Simulation summary

- tetragonal platinum(II) sulfide (No. 84), (001) plane strained biaxially by -0.75%: hybrid DFT (HSE06) calculated electronic band gap 1.3 eV [experiment: unstrained PtS (P42/mmc): optical gap = 0.8 eV (300 K, direct)]
- W2Cu3Zn (P4/mmm), on the lattice of W2Ir3Zn: MVS calculated electronic band gap 0.0 eV
- tetragonal TiCuAl<sub>4</sub> (No. 123): MGGAC calculated electronic band gap 0.0 eV
- orthorhombic Na<sub>2</sub>InGaH<sub>4</sub> (No. 38): TASK calculated electronic band gap 1.9 eV
- half-Heusler titanium cobalt antimonide (No. 216): PBE0 calculated electronic band gap 2.2 eV
- RbTaSCl4 (C2), -1% biaxial strain in the (010) plane: hybrid DFT (HSE06) calculated electronic band gap 3.5 eV
- tetragonal K<sub>2</sub>CaCdBi<sub>2</sub> (No. 115), lattice parameters set to K<sub>2</sub>CaCdSb<sub>2</sub> values: DFT (PBEsol) calculated electronic band gap 0.3 eV
- tetragonal SrCu<sub>2</sub>O<sub>2</sub> (No. 141): AM05 calculated electronic band gap 1.8 eV [experiment: optical gap = 3.3 eV (tetragonal, direct, approximate)]
- IrAgCu2 (P4/mmm), at 10 GPa: DFT (LDA) calculated electronic band gap 0.0 eV
- Ag2CdSnSe4 (I-42m), +1.5% biaxial strain in the (110) plane: PBEsol+D3(BJ) calculated electronic band gap 0.0 eV
- tetragonal WRu<sub>3</sub>Al<sub>2</sub> (No. 123): SCAN+rVV10 calculated electronic band gap 0.0 eV
- monoclinic Be<sub>2</sub>ZnCdSe<sub>4</sub> (No. 7): hybrid DFT (HSE06) calculated electronic band gap 3.2 eV
- cubic BeHg<sub>3</sub>Te<sub>4</sub> (No. 215): DFT (r2SCAN) calculated electronic band gap 0.5 eV
- tetragonal La<sub>2</sub>Zn<sub>2</sub>PSbO<sub>2</sub> (No. 99), -1.5% uniaxial deformation along [100]: hybrid DFT (HSE06) calculated electronic band gap 0.8 eV
- trigonal Al<sub>6</sub>N<sub>5</sub>P (No. 157), (0001) plane strained biaxially by -2.4%: LAK calculated electronic band gap 4.4 eV
- tetragonal Y<sub>2</sub>WMo (No. 99): r2SCAN-L calculated electronic band gap 0.0 eV